First-principles data

| Crystal | System | Functional | Remark | Result |
|---|---|---|---|---|
| hydrogen-covered silicon (001)-2×1 surface containing nonrebonded SB steps | reaction Si3H8(g) + H* → SiH3* + Si2H6(g) (exchange with a surface group; the molecule's Si atom gives one of its own H atoms to the leaving group, and takes the surface's) at a surface Si atom at a step's edge, 4.73 nm² simulation cell | transition-state theory on HSE06-D3(BJ)//r2SCAN+rVV10 | not checked against measurements | log10 of the rate constant of crossing the barrier in s⁻¹ (from the adsorbed state, 800 °C) 5.0; log10 of the rate constant of crossing the barrier in s⁻¹ (from the adsorbed state, 1000 °C) 6.1 |
| α-quartz SiO2(10-10) with 7.6 vicinal silanols per nm² | reaction O-H* + HfCl4 → O-HfCl3* + HCl (first ligand exchange), 1.31 nm² simulation cell | transition-state theory on rev-vdW-DF2//r2SCAN+rVV10 | r2SCAN+rVV10 missed its lab check on barriers; a lower path may exist | log10 of the rate constant of crossing the barrier in s⁻¹ (from the adsorbed state, 300 °C) 7.9; log10 of the rate constant of crossing the barrier in s⁻¹ (from the adsorbed state, 400 °C) 8.7 |
| otherwise hydrogen-covered silicon (001)-(2×1) surface | reaction SiHCl3(g) → SiHCl2* + Cl* (dissociative adsorption; SiHCl2 goes to the Ge atom and Cl to the Si atom) at the two atoms of one dimer (bare Si and bare Ge), 2.36 nm² simulation cell | transition-state theory on ωB97M-V//r2SCAN+rVV10 | r2SCAN+rVV10 missed its lab check on barriers | log10 of the rate constant of crossing the barrier in s⁻¹ (from the adsorbed state, 800 °C) 10.4; log10 of the rate constant of crossing the barrier in s⁻¹ (from the adsorbed state, 1000 °C) 10.6 |